Calculated properties

r2SCAN gives BaRuSb (P4/nmm) an E_f of -0.56 eV/atom. PBEsol predicts that calcium tantalum nitride (Ca3TaN3) (Cmcm, #63) has a volume per atom of 16.8 Å3/atom.